Computed values

parallel bilayer of HfS2 on ZrS2 in AbC CaB stacking, stacking order: bottom → top, anions: uppercase, in-plane lattices: strained to match by rev-vdW-DF2 (remark: not checked against measurements; sensitive to the choice of valence shells) => ΔE relative to AbC AbC stacking 75.29 meV per unit cell, spacing of the atomic planes bounding the van der Waals gap 3.470 angstrom
diamond-cubic Ge in Fd-3m, interstitial Cu, charge +1, no free-carrier scattering, 1e20 defects/cm³ by r2SCAN + T-matrix and Boltzmann transport (remark: this method missed its lab check on dopants that give free carriers; rough, as an atom is too loosely held to be harmonic) => κL (300 K, massless defect, IFC perturbation only) 47.1 W m⁻¹ K⁻¹
pair of neutral Si and Ni atoms in vacuum, lowest state found, classical two-body scattering using the repulsive portion of V(R), COM collision energy by scalar-relativistic MP2 (remark: not checked against measurements; less sure, as one determinant describes the pair poorly; far from CCSD(T), as second order isn't enough) => momentum-transport cross section for collisions at 100 eV 2.79 Å², momentum-transport cross section for collisions at 300 eV 1.73 Å², momentum-transport cross section for collisions at 1000 eV 0.864 Å², momentum-transport cross section for collisions at 3000 eV 0.400 Å²
bare, unpassivated (0001) surface of the α polymorph of Al2O3, Si atom (in SiH2; bonded to 2 H, and to 3 O of the surface) of reacted SiH2Cl2 (split into SiH2 (on O) and 2 × Cl (on Al)), coverage 0.73 × 10¹⁴ cm⁻² by PBEsol ΔSCF on r2SCAN+rVV10 geometries (remark: its lab check passed, but had no case like this; other products may be lower) => Si 2p3/2 XPS peak position on a binding-energy scale zeroed at the adsorbate-free surface's vacuum level and calibrated with one measured line 106.43 eV
F_O in amorphous In-Ga-Zn-O (In:Ga:Zn = 3:1:2), O site originally coordinated by Ga (1.80 Å) and two In (2.07 and 2.24 Å) by DFT (r2SCAN) (remark: a learned potential made the glass; not checked against measurements; one site in one model) => O vacancy filling energy relative to ½F2 (q = 0 empty, q = +1 filled, EF at the CBM, negative if exothermic) -4.76 eV, O vacancy filling energy relative to ½F2 (q = +2 empty, q = +1 filled, EF at the CBM, negative if exothermic) -4.13 eV
freestanding (110)-oriented tetragonal HfO2 (P42/nmc) thin film with a thickness of 8 cation layers, Miller indices referred to a 3.6 × 3.6 × 5.2 Å cell, clean surface by r2SCAN+rVV10 (remark: not checked against measurements; it may have no barrier to the lower form; only metastable) => specific surface energy (mean of both faces) 2.16 J/m², E − E(bulk monoclinic P21/c) 565.1 meV per cation, energy relative to the most stable structure found for this film 143 meV per cation, unsigned vacuum potential jump ΔV_vac between opposite faces 0.01 eV
Ta(NH2)Br3 on N-terminated ε-TaN(10-11) by rev-vdW-DF2 (remark: this method missed its lab check; some starts fell apart, so it may be short-lived) => E_form using solid Ta and HBr, NH3 and H2 gases as references -7.31 eV
amorphous oxide with a metal composition of In:Ga:Zn = 1:1:4, O atom (bonded to 1 Ga and 3 Zn; 2.92 Å from the defect) at an O vacancy holding two H (charge 0; as two H on metals; the missing O was bonded to 4 Zn; nearest metals Zn at 1.9 Å, Zn at 2.0 Å, Zn at 2.1 Å, Zn at 2.1 Å and Zn at 3.7 Å) by LAK on r2SCAN geometries (remark: such values missed their lab check; a learned potential made the glass; includes a lasting rearrangement of the glass) => ¹⁷O quadrupole coupling constant (C_Q) -1.02 MHz
gaseous IrFCl2, name: dichlorofluoroiridium by binary-encounter-Bethe (BEB) theory on Hartree-Fock orbitals with an ωB97M-V threshold (remark: not checked against measurements; Hartree-Fock's electronic state may differ from DFT's) => total electron-impact ionization cross section at 100 eV 11.0 Å², total electron-impact ionization cross section at 200 eV 9.14 Å², total electron-impact ionization cross section at 500 eV 5.56 Å², total electron-impact ionization cross section at 1000 eV 3.42 Å²
pair of neutral Ni and Bi atoms in vacuum, for the lowest-energy unrestricted determinant found by scalar-relativistic MP2 (remark: less sure, as one determinant describes the pair poorly; unlike r2SCAN's) => net unpaired electron count at an internuclear distance of 2 Å 3
decomposition of surface-bound CH3C(CH2)C(CH2)(CH3)O to surface-bound CH3C(CH)C(CH2)(CH3)O and hydrogen adatom on Ru(0001) by r2SCAN+rVV10//rev-vdW-DF2 (remark: the same calculation in rev-vdW-DF2 missed its lab check) => Ea from the adsorbed reactant 0.42 eV
amorphous In-Zn oxide (In:Zn = 1:1), Zn atom (bonded to 4 O; to 5 O without the defect; 3.07 Å from the defect) at an O vacancy (charge +2; the missing O was bonded to 1 In and 3 Zn; nearest metals Zn at 1.9 Å, In at 2.1 Å, Zn at 2.2 Å, Zn at 3.1 Å and Zn at 3.2 Å) by DFT (r2SCAN) (remark: such values missed their lab check; a learned potential made the glass) => ⁶⁷Zn NQCC (C_Q) -35.9 MHz, quadrupolar asymmetry 0.38